triclinic CdZn₂HgS₃Se (P1) by PBEsol+D3 -> computed band gap 0.90 eV
Sr2YS3 (P-3m1) by DFT (LDA) -> density of states within about 0.4 eV of the Fermi level 0.264 states/eV per atom
Ta2WMo2 (Fmm2), (010) surface, 4.6 Å film by MS0 -> work function 4.58 eV
Hf4IrAuSi4 (P4/m) by MACE-MPA-0 (machine-learned potential) -> transverse speed of sound in a polycrystal 2.568 km/s, elastic Debye temperature 334.8 K